DFT results

[HSE06 hybrid DFT] Zr₇O₁₁N₂ (P1): calculated lowest direct bandgap = 4.59 eV
[HSE06 hybrid DFT] AgCu2PS4 (I-42m): calculated lowest direct bandgap = 2.54 eV